DFT results

With r²SCAN, we obtain for LaCu2O4 (C2/c) a density of 6.51 g/cm³ and an energy above competing phases of -13 meV/atom. With HSE, we obtain for PrCuS2 (P21/c) (remark: 4f levels left out) a calculated least direct gap of 2.05 eV.